Simulation summary

Q: What does r2SCAN+D3(BJ) give for gray antimony (Sb) (remark: doubtful: it includes the strain energy of another functional's geometry)?
A: The energy relative to the Pm-3m structure is -67.84 meV/atom.

Q: What does rev-vdW-DF2 give for CoNiGeSi [Pmn2_1, No. 31] (-1.5% uniaxial deformation along [100])?
A: The calculated band gap is 0.00 eV.